crystal & symmetry & functional & net magnetic moment μ [μB per atom] \\
\hline
Sb2CNS3F11 & P-1 & r2SCAN+rVV10 & 0.06 \\
hexagonal CrVS$_{4}$ & P-6m2, no. 187 & r2SCAN+rVV10 & 0.17 \\
monoclinic Sc$_{4}$RhBi & P2$_{1}$/m, no. 11 & r2SCAN & 0.30 \\
rhombohedral BaSrNiRh & R3m, no. 160 & r2SCAN+rVV10 & 0.15 \\
cubic Sc$_{12}$MgCo$_{6}$ & Im-3, no. 204 & r2SCAN & 0.02 \\
trigonal TlMnPuCl$_{6}$ & P-31c, no. 163 & r2SCAN+U & 0.00 \\
orthorhombic KVO(PO$_{4}$) & P2$_{1}$2$_{1}$2$_{1}$, no. 19 & r2SCAN+U & 0.12 \\
monoclinic Sr$_{3}$Fe$_{2}$Cu$_{2}$As$_{4}$ & P2/c, no. 13 & r2SCAN & 0.00 \\
tetragonal MgCo$_{4}$P$_{2}$ & P4$_{2}$/mnm, no. 136 & r2SCAN & 0.00 \\
tetragonal Sc$_{2}$MnPdC & P4/mmm, no. 123 & r2SCAN & 0.00 \\
tetragonal WNi$_{12}$In$_{3}$ & P4/mmm, no. 123 & r2SCAN & 0.07 \\
trigonal K$_{3}$CaNp$_{2}$O$_{9}$ & P3m1, no. 156 & r2SCAN+U & 0.07 \\
monoclinic Cs$_{3}$K$_{2}$VF$_{9}$ & C2/m, no. 12 & r2SCAN+U & 0.07 \\
cubic Fr$_{3}$FeF$_{6}$ & Fm-3m, no. 225 & r2SCAN+U & 0.00 \\
hexagonal NbNiGa & P6$_{3}$/mmc, no. 194 & r2SCAN & 0.00 \\
monoclinic TaNb$_{2}$Se$_{6}$ & C2/m, no. 12 & r2SCAN+rVV10 & 0.00 \\